Computed values

[HSE06] TaY4N5 (110) (space group I4, No. 79), 10.5 Å thick: work function = 2.55 eV
[r2SCAN] rock-salt TaC (space group Fm-3m), Al substituting for Ta, 1 in 16: lattice constant a = 4.451 Å, mean distance from the doped site to its 6 nearest neighbours = 2.177 Å, change in volume per atom = -0.762 %
[PBEsol] AuCu5Sn3Bi3 (space group P3m1), Fe substituting for Cu (site 1 of 5), 1 in 15: density of states within about 0.4 eV of the Fermi level = 0.447 states/eV per atom, spin polarisation near the Fermi level = -10.67 %, net spin moment of the cell = 2.271 μB, largest spin moment on one atom = 2.020 μB
[MS1] Al2Au2U (space group Cmme, No. 67), neutral gold-on-uranium antisite defect (AuU), supercell size: 30 atoms (remark: not the ground state): density of states within about 0.4 eV of the Fermi level = 0.783 states/eV per atom, spin polarisation near the Fermi level = 41.58 %, net spin moment of the cell = 14.03 μB, largest spin moment on one atom = 2.544 μB
[r2SCAN+D3(BJ)+SOC] Zr2Hf3Se6Te4 (space group P3m1, No. 156), neutral selenium-site vacancy (VSe) (site 1 of 6), supercell size: 45 atoms: density of states within about 0.4 eV of the Fermi level = 0.322 states/eV per atom
[HSE06] TiAl5 (space group Cmmm), (100) surface, 7.9 Å film: density of states within about 0.2 eV of the Fermi level = 0.498 states/eV per atom
[DD-PBE0] MgZn7O8 (space group C2), neutral O vacancy (site 2 of 4), 32-atom cell: computed widest gap near the Fermi level = 3.438 eV, computed gap between filled and empty levels = 3.438 eV
[LDA] La8GeSe4S3 (space group R-3m, No. 166): density of states within about 0.4 eV of the Fermi level = 0.400 states/eV per atom, shear modulus (Hill average) = 41.69 GPa, Young's modulus (Hill average) = 107.2 GPa, elastic constant C11 = 137.2 GPa, elastic constant C12 = 44.83 GPa, elastic constant C13 = 68.55 GPa